Simulation summary

Ca(OH)Cl in P6$_{3}$mc by AFQMC on cohesion (with the RPA's size correction) → AFQMC cohesive energy 4.41 eV per atom, relative correlation contribution to the cohesive energy 27 %
LiBeSb (lithium beryllium antimonide) in P6$_{3}$mc by AFQMC on cohesion (with the RPA's size correction) → AFQMC cohesive energy 3.03 eV per atom, relative correlation contribution to the cohesive energy 44 %
CsCl-type TlCl by AFQMC on cohesion (with the RPA's size correction) → AFQMC cohesive energy 3.02 eV per atom, relative correlation contribution to the cohesive energy 43 % [lab value: cohesive energy 121.7 kcal/mol]
NaAgF$_{4}$ (sodium silver fluoride) in C2/m by AFQMC on cohesion (with the RPA's size correction) → AFQMC cohesive energy 2.93 eV per atom, relative correlation contribution to the cohesive energy 48 %
TlInBr2 in R-3m by AFQMC on cohesion (with the RPA's size correction) → AFQMC cohesive energy 2.83 eV per atom, relative correlation contribution to the cohesive energy 41 %
Be$_{3}$As$_{2}$ (beryllium arsenide) in I-42d by AFQMC on cohesion (with the RPA's size correction) → AFQMC cohesive energy 3.47 eV per atom, relative correlation contribution to the cohesive energy 39 %
AgAsO3 in R-3 by AFQMC on cohesion (with the RPA's size correction) → AFQMC cohesive energy 3.88 eV per atom, relative correlation contribution to the cohesive energy 59 %
CsAgCdH4 in F-43m by AFQMC on cohesion (with the RPA's size correction) → AFQMC cohesive energy 2.01 eV per atom, relative correlation contribution to the cohesive energy 37 %